SiH2Cl on Si-terminated CoSi2(111) with 9.0 Cl atoms per nm² preadsorbed, periodic surface cell of 1.12 square nanometres | RPBE//rev-vdW-DF2 (remark: the same calculation in rev-vdW-DF2 missed its lab check on clean surfaces; may include a further rebuilding of the surface) | E_f [SiH4(g)/HCl(g)/H2(g) reference]: 1.37 eV | change in adsorbate binding energy from the clean surface (positive = weakened, negative = strengthened): 2.46 eV
C on O's site with added H near the interface of amorphous SiO2 on amorphous InGaZnO4 (model 2), 3.7 Å into the a-InGaZnO4 from interface 1 | TASK (remark: one site in one model; shallow levels aren't counted; the passivant doesn't stay bonded at the defect; includes a wider rearrangement of the stack; its depth differs with its charge) | stable charge state at the VBM of amorphous InGaZnO4: 7 e | most stable charge state when EF lies at the CBM of a-InGaZnO4: -1 e
the reaction TaH2(NH3)Cp2* → TaH2(NH2)Cp2* + H* on N-terminated ε-TaN(10-11) | harmonic transition-state theory on optB88-vdW//rev-vdW-DF2 (remark: the same calculation in rev-vdW-DF2 missed its lab check on barriers; the saddle is mainly another motion than the bond's breaking) | lg(k_rev/s⁻¹) at 300 °C, site-normalised, unit coverages: -10.8
amorphous gallium zinc oxide with an atomic Ga:Zn ratio of 1:2, O atom (bonded to 1 Ga and 2 Zn; 2.02 Å from the defect) at interstitial H (charge -1; as a hydroxyl; nearest metals Zn at 2.4 Å, Zn at 2.5 Å, Ga at 2.6 Å, Zn at 2.7 Å and Ga at 3.2 Å) | r2SCAN (remark: not checked against measurements; a learned potential made the glass; the structure isn't a minimum in HSE06; metals trap two of the electrons, and in HSE06 such forms are almost never as stable as charge +1; includes a lasting rearrangement of the glass; without the cell's charged background, about 0.2 eV higher per unit of positive charge; with the core hole its sign may differ) | initial-state ΔBE(O 1s) vs. the O mean in the defect-free film: -0.51 eV | ΔEB(O 1s, initial state) with respect to the same site in the defect-free cell: 0.24 eV
reaction Ti(N(CH3)2)2Cl2* → Ti(N(CH3)2)2Cl* + Cl* on Al-terminated Al3Ti(110) precovered with 8.6 C per nm², periodic surface cell of 1.4 square nanometres | harmonic transition-state theory on rev-vdW-DF2 (remark: this method missed its lab check on clean surfaces' barriers; the surface itself rearranges; the layer rearranges into a lower form than its reference; it may split as it lands; the layer has a lower arrangement that the search missed; the barrier may be too high, as the path starts above the reactants' lowest state; counts from the reactant's rearranged layer; may include a further rebuilding of the surface; the barrier may be too low, as DFT didn't follow the whole path) | log10(k1/s⁻¹), forward step, T = 200 °C: 7.5 | log10(k1/s⁻¹), forward step, T = 300 °C: 8.4 | log10(k1/s⁻¹), forward step, T = 400 °C: 9.1
IrAl [Pm-3m], Pt on Al's site | optB86b-vdW on r²SCAN geometries (remark: not checked against measurements; may not be converged with the cell's size) | heat of solution of platinum (references: bulk Pt and bulk Al): 2.43 eV
all-amorphous Al2O3-on-InGaZn4O7 stack, In atom (bonded to 6 O at 2.12 to 2.47 Å; bonded to the added O; 0.5 Å into the amorphous InGaZn4O7 from the interface) at interstitial O (charge -2; 0.3 Å into the amorphous Al2O3 from the interface) in a stack | PBEsol ΔSCF on HSE06 geometries (remark: atoms' shifts narrowly missed their lab check; one small model of the interface; includes a wider rearrangement of the stack; atoms move off their sites) | In 3d XPS peak shift toward higher binding energy from the average position inside the amorphous InGaZn4O7 before the defect is introduced: 0.13 eV | initial-state term of the In 3d XPS chemical shift, measured from the mean peak position within the amorphous InGaZn4O7 layer of the model without the defect: 0.00 eV | screening contribution to the In 3d binding-energy shift with respect to the average inside the a-InGaZn4O7 without the defect: 0.13 eV
initially bare amorphous HfO2, then modified (O replaced by 2 F: 7.5 per nm²), recoil ejection of HfF from the surface, kick along the outward normal to the group HfF as a whole, which has 1 Hf-O and 5 Hf-F bonds to the surface and whose Hf lies 2.21 Å below the highest atom, 1.19 nm² cell at 0 K, one trajectory after a recoil of 15.19 eV, the departing fragment being the kicked atoms with any ligands that hung on them, less any that have broken away | r²SCAN molecular dynamics (remark: may be off, as the trajectory didn't conserve energy well; a learned potential made the glass) | surface-ward force on the departing fragment at 14.75 fs: 4.92 eV/Å | surface-ward force on the departing fragment at 27.58 fs: 6.36 eV/Å | surface-ward force on the departing fragment at 46.87 fs: 6.11 eV/Å | surface-ward force on the departing fragment at 65.16 fs: 1.80 eV/Å | surface-ward force on the departing fragment at 87.57 fs: 4.14 eV/Å | surface-ward force on the departing fragment at 116.18 fs: -1.85 eV/Å
a shorted capacitor of polar (Pca21) ZrO2 (001) between Ti-ended TiN(111) electrodes, 8 cation planes thick, rock-salt TiN strained to fit the film, abrupt single-domain model, polarization counted from cubic fluorite, with 1 O added for each outermost cation at its top interface, polarized toward the top interface | RPBE on r²SCAN+rVV10 geometries (remark: not checked against measurements; a band edge is near the Fermi level in r2SCAN+rVV10, so carriers may spill into the film in the reference capacitor; electrons in the film probably pin an interface's barrier in the reference capacitor) | top-contact Schottky barrier for electrons minus that of the stoichiometric contact: 0.82 eV
a-InGaZnO (In:Ga:Zn = 10:1:1), O atom (bonded to 2 In and 1 Zn; 3.71 Å from the defect) at an O vacancy (charge +2; the missing O was bonded to 4 In; nearest metals In at 2.0 Å, In at 2.2 Å, In at 2.3 Å, In at 2.3 Å and Ga at 3.4 Å) | r2SCAN (remark: such values missed their lab check; a learned potential made the glass) | nuclear quadrupole coupling constant C_Q of ¹⁷O: 6.03 MHz | asymmetry ηQ of the quadrupole coupling tensor: 0.55
shorted parallel-plate capacitor made of (0001)-oriented WZ Al0.67Sc0.33N and (111)-oriented, titanium-terminated TiN electrodes, 8 cation planes thick, ordered alloy with zigzag chains of the rarer cation, rock-salt TiN strained to fit the film, single domain, with In in place of all the outermost cations at its top interface, polarized toward the top interface, planes counted from the interface that the polarization points away from | r²SCAN+rVV10 (remark: not checked against measurements; the electrode is strained by up to 5.6%; an interface reacted) | Fermi-level density of states of cation layer 1: 0.064 per eV per cation | Fermi-level density of states of cation layer 2: 0.0082 per eV per cation | Fermi-level density of states of cation layer 3: 0.00095 per eV per cation | Fermi-level density of states of cation layer 4: 0.00018 per eV per cation | Fermi-level density of states of cation layer 5: 0.00056 per eV per cation | Fermi-level density of states of cation layer 6: 0.0037 per eV per cation
o-Hf0.5Zr0.5O2(100) on a-SiO2, added N atom (bonded to 1 Zr at 1.95 Å and 2 Hf at 2.00 to 2.59 Å; 0.8 Å into the orthorhombic Hf0.5Zr0.5O2 from the interface) at an O vacancy with added N (charge -1; 0.8 Å into the orthorhombic Hf0.5Zr0.5O2 from the interface) in a stack | HSE06 (remark: one small model of the interface; the alloy is an ordered stand-in) | N IAO charge (ground state): -0.86 e
amorphous In-Ga-Zn oxide (In:Ga:Zn = 2:3:1), Ga atom (bonded to 4 O; 3.39 Å from the defect) at an O vacancy holding one H (charge -1; as H on metal; the missing O was bonded to 2 In, 1 Ga and 1 Zn; nearest metals In at 1.7 Å, Zn at 2.2 Å, Ga at 2.3 Å, In at 3.1 Å and Ga at 3.4 Å) | r2SCAN (remark: such values missed their lab check; a learned potential made the glass; it may ionize in a larger cell; metals trap two of the electrons, and in HSE06 such forms are almost never as stable as charge +1) | nuclear quadrupole coupling constant C_Q of ⁷¹Ga: 10.0 MHz | asymmetry ηQ of the quadrupole coupling tensor: 0.68
2×1-reconstructed Si(100) slab with both atoms of every dimer singly Br-terminated, C atom (in C2H6Ga; bonded to 3 H and Ga; one of 2 alike) of reacted GaMe3 (split into C2H6BrGa (with Br from the slab, with no bond to the surface) and CH3 (on Si)), at a coverage of 0.85/nm² | r²SCAN+rVV10 (remark: other products may be lower) | d_C-H: 1.09 Å | d_C-Ga: 1.94 Å | z coordinate relative to the highest non-hydrogen atom of the slab without adsorbate: 3.0 Å
MgO [Fm-3m], Ga on Mg's site next to N on O's site, charge -1, spin 1/2, about C4v symmetry, nucleus: O with 5 Mg at 1.97 to 2.08 Å, 2.49 Å from the atom with the most spin | HSE06 (remark: this charge is never the stable one) | isotropic ¹⁷O HFCC: -156 MHz | anisotropic ¹⁷O hyperfine coupling constant b (A∥ = a + 2b): -14.1 MHz | ¹⁷O nuclear quadrupole coupling e²Qq/h: 0.71 MHz | asymmetry of the EFG tensor: 0.00 | net unpaired spin inside the atomic Voronoi polyhedron: 0.109 electrons | s-projected spin magnetization within the atom's PAW sphere: 0.017 electrons
(101)-oriented alpha-cristobalite SiO2 with 4.9 Q3 Si-OH surface sites per nm², band of the antisymmetric C-H stretch of CH3 bonded to Al (2 modes per cell) at the reacting site after the step O-SiMe3* + AlMe2(OiPr) → O-AlMe(OiPr)* + SiMe4 (earlier: SiMe3(NMe2) binds at O-H and loses NMe2 as HNMe2), slab model with a cell area of 1.6 nm² | r²SCAN+rVV10 (remark: the product may have lower forms) | mean bond distance of the stretching bonds: 1.096 Å | bond-parallel Cartesian force constant k∥ between the two bonded atoms: 29.7 eV/Å²